Computed values

Calculations on Sn2SSe (space group R-3m, #166) with GGA-PBEsol yield a lattice constant a of 4.130 Å, a c of 20.20 Å, a theoretical density of 5.817 g/cm^3, a nearest-neighbor distance averaged over all atoms of 2.899 Å and a minimum atomic pair distance r_min of 2.878 Å.